Simulation summary

Compound, Symmetry, System, Theory, Result
Al₄CuRu(100) surface, I422, 8.9 Å thick, DFT (PBEsol), surface formation energy 1.84 J/m2
ordered Cs₀.₅K₀.₅Br(11-20) surface, P-3m1, 7.1 Å thick, PBE+D3(BJ), calculated bandgap energy 3.84 eV